DFT results

At the r2SCAN+rVV10 level, Ag16Hg7Sn8WSe32 (P1) shows a mean atomic volume of 27.4 Å³/atom.